First-principles data

- Cd₅OTe₄ in I4̄m2, no. 119: PBEsol elastic tensor component C13 40.42 GPa, elastic tensor component C33 52.55 GPa, elastic tensor component C44 10.06 GPa, ν (Hill average) 0.390, isotropic aggregate VP 3.210 km s⁻¹, speed of sound (shear waves, polycrystal) 1.362 km s⁻¹